Calculated properties

- Ag3Sn on Si(110): DFT (r2SCAN) interfacial energy per unit area (γ$_{int}$) 0.89 J/m^2
- interface between MoNi$_4$ and O-terminated diamond(111): DFT (r2SCAN) interfacial energy per unit area (γ$_{int}$) -2.74 J/m^2
- interface between PdCu and Ga$_2$AsSb(110): DFT (r2SCAN) interfacial energy per unit area (γ$_{int}$) -0.19 J/m^2
- TiC on 6H-SiC(000-1): DFT (r2SCAN) interfacial energy per unit area (γ$_{int}$) 1.13 J/m^2
- RhO2 on BAs(001): DFT (r2SCAN) interfacial energy per unit area (γ$_{int}$) -4.05 J/m^2
- interface between Nb$_3$Te and AlSb(001): DFT (r2SCAN) interfacial energy per unit area (γ$_{int}$) 0.41 J/m^2
- interface between WSi$_2$ and AlSb(110): DFT (r2SCAN) interfacial energy per unit area (γ$_{int}$) 1.84 J/m^2
- interface between WN and 3C-SiC(110): DFT (r2SCAN) interfacial energy per unit area (γ$_{int}$) -0.13 J/m^2
- interface between Ta$_3$B$_4$ and c-BN(001): DFT (r2SCAN) interfacial energy per unit area (γ$_{int}$) 4.56 J/m^2
- interface between V$_2$H and 4H-SiC(0001): DFT (r2SCAN) interfacial energy per unit area (γ$_{int}$) 1.25 J/m^2
- La5Si3 on Si(001), with segregated H: DFT (r2SCAN) interfacial energy per unit area (γ$_{int}$) -0.02 J/m^2
- interface between LaIr$_2$ and Ge(110): DFT (r2SCAN) interfacial energy per unit area (γ$_{int}$) 0.02 J/m^2